{"compound": "K3UCl7", "space_group": "Cm", "method": "r²SCAN+U", "conduction-band density-of-states effective mass [m₀]": 17, "NC (300 K) [cm^-3]": 1.8e+21, "gap to the next-higher conduction band in the same spin channel [eV]": 0.18, "energy of the opposite-spin conduction band minimum above the CBM [eV]": 1.04, "hole effective mass mp* [m₀]": 36, "valence band DOS mass [m₀]": 11}
{"compound": "Ca2Rh3As2", "space_group": "C2/m", "method": "DFT (r2SCAN)", "4d-projected electron count per Rh site in the occupied bands": 8.5, "centroid of the occupied Rh 4d PDOS (EF = 0) [eV]": -2.36, "4s-projected electron count per As site in the occupied bands": 1.6, "centroid of the occupied As 4s PDOS (EF = 0) [eV]": -12.04, "4p-projected electron count per As site in the occupied bands": 3.8, "centroid of the occupied As 4p PDOS (EF = 0) [eV]": -4.28}